Computed values

BaIn2Te4 (space group P4/nbm) was studied in HSE06 hybrid DFT, where its calculated minimum direct band gap equals 1.631 eV. SrCaZrPbO6 (space group R3) (+1.6% uniaxial strain along [1-100], other dimensions held) was studied in HSEsol+SOC, where its calculated minimum direct band gap equals 3.896 eV. Within HSE06 hybrid DFT, ZnO (space group I4/m) is found to have a calculated minimum direct band gap of 2.809 eV. When ZnO (P63mc) is measured, the band gap is 3.2 eV (bulk). Within HSE06 hybrid DFT, TaIrGe (space group F-43m) (+0.8% biaxial strain in the (110) plane) is found to have a calculated minimum direct band gap of 2.362 eV.